DFT results

Within rev-vdW-DF2, the Si-terminated C49-TiSi2(021) slab (cell edges a < c < b) with adsorbed SiH3CH3 (remark: this method missed its lab check) is found to have an Ead (negative = bound) of -0.33 eV and a reaction energy to form it from the gases CH4, SiH4 and H2 of -0.09 eV.
Within ωB97M-V//r2SCAN+rVV10, N2 adsorbed on amorphous Si3N4 with 4.3 NH2 and 4.3 NH per nm² (coverage 0.86 per nm², intact) (remark: not checked against measurements; one small patch, and a learned potential made the glass; the surface is metastable, as it has a lower form) is found to have an energy of adsorption, negative when adsorption is favorable of -0.19 eV.